Calculated properties

Task: estimate the r²SCAN result for Zr2TiTe3 (zirconium titanium telluride) [P6_3/mmc, hexagonal].
Answer: energy of formation -0.9 eV per atom

Task: estimate the r²SCAN+rVV10 result for EuAg2SnSe4 (europium silver tin selenide) [I222, orthorhombic] (remark: the magnetic order is undecided).
Answer: net moment 0.0 μB per atom